Computed values

Calculations on a Pt_Ga center in GaAs (lowest-energy configuration for each charge state) with HSE06 (remark: the spin is unsure; it may have changed its form) yield a Fermi level above EV at which the stable charge state changes between +1 and 0, for the lowest-energy defect orientation at +1% strain under uniaxial stress along [110] of 0.245 eV.